When K2PbSnCl6 [P4/mmm] is calculated with r2SCAN, the density is 2.937 g/cm³, the avg. NN distance rNN is 3.000 Å, the unit-cell parameter a is 5.584 Å, the c-axis lattice parameter is 11.18 Å and the ⟨dNN⟩ (Cl site, 2-fold coordination) is 2.793 Å.

We ran PBE on rock-salt indium nitride and found that its density is 8.246 g/cm³, its avg. NN distance rNN is 2.350 Å, its unit-cell parameter a is 4.699 Å and its ⟨dNN⟩ (In site, 6-fold coordination) is 2.350 Å. As measured, InN (hexagonal, P63mc) has a density of 6.88 g/cm³ (298 K).

When SnAl2Mg3O8 [Cm, No. 8] is calculated with r2SCAN, the density is 4.168 g/cm³, the avg. NN distance rNN is 1.919 Å, the unit-cell parameter a is 16.79 Å, the lattice constant b is 3.218 Å, the c-axis lattice parameter is 5.545 Å and the angle β between the conventional lattice vectors a and c is 96.56 deg.

When GaVCSn [P3m1, No. 156] is calculated with PBE, the density is 5.932 g/cm³, the avg. NN distance rNN is 2.102 Å, the unit-cell parameter a is 3.320 Å, the c-axis lattice parameter is 7.372 Å and the ⟨dNN⟩ (Sn site, 4-fold coordination) is 2.878 Å.

We ran PBEsol on RbSr2AsBr2 [P-6m2] and found that its density is 4.004 g/cm³, its avg. NN distance rNN is 3.210 Å, its unit-cell parameter a is 4.420 Å, its c-axis lattice parameter is 12.14 Å and its ⟨dNN⟩ (Sr site, 7-fold coordination) is 3.232 Å.

We ran PBE on ordered GeS1.75Se0.25 [R3m, No. 160] and found that its density is 3.990 g/cm³, its avg. NN distance rNN is 2.446 Å, its unit-cell parameter a is 7.075 Å, its c-axis lattice parameter is 17.11 Å and its ⟨dNN⟩ (Ge site, 6-fold coordination) is 2.458 Å.

We ran LDA on ordered Mg0.2Cd0.8S0.8Se0.2 [I-4m2, No. 119] and found that its density is 4.723 g/cm³, its avg. NN distance rNN is 2.481 Å, its unit-cell parameter a is 4.090 Å, its c-axis lattice parameter is 28.62 Å and its ⟨dNN⟩ (Mg site, 4-fold coordination) is 2.421 Å.

We ran PBE on hafnium monosilicide [Cmmm, No. 65] (started as Amm2) and found that its density is 9.715 g/cm³, its avg. NN distance rNN is 2.723 Å, its unit-cell parameter a is 3.888 Å, its lattice constant b is 4.764 Å, its c-axis lattice parameter is 3.812 Å and its min. NN distance for Hf is 2.723 Å. In experiments on HfSi (FeB type, Pnma), the density is 10.27 g/cm³.